Calculated properties

PET-OMAD-S (machine-learned potential) gives rhombohedral In2Ga5P6Sb [#160] (ε_biax = +2.25% in the (0001) plane) a cell volume per atom of 23 Å3/atom.